{"compound": "Ag3SF2", "space_group": "C2/m", "method": "r²SCAN-L", "V/N [Å^3/atom]": 16}
{"compound": "CaNiIn2", "space_group": "Cmcm", "method": "DFT (PBEsol)", "V/N [Å^3/atom]": 21}